| crystal | symmetry | functional | result |
|---|---|---|---|
| tetragonal SrAu$_4$ intermetallic | I4/mmm, #139 | DFT-r2SCAN | field gradient Vzz (Au) -18.2 ×10²¹ V/m²; field gradient's asymmetry (Au) 0.20 |
| monoclinic chromium iridium telluride (CrIrTe$_4$) | C2/m, #12 | r²SCAN+rVV10 | field gradient Vzz (Ir) -4.82 ×10²¹ V/m²; field gradient's asymmetry (Ir) 0.15 |
| monoclinic MnAu$_2$Zn$_6$ intermetallic | C2/m, #12 | DFT-r2SCAN | field gradient Vzz (Au) -7.08 ×10²¹ V/m²; field gradient's asymmetry (Au) 0.63 |
| Co2Pd9Au | P4/mmm | DFT-r2SCAN | field gradient Vzz (Co) -2.69 ×10²¹ V/m²; field gradient's asymmetry (Co) 0.00; quadrupole coupling size (Co) 27.3 MHz; highest NQR line (Co) 5.85 MHz; field gradient Vzz (Au) 2.21 ×10²¹ V/m²; field gradient's asymmetry (Au) 0.00 |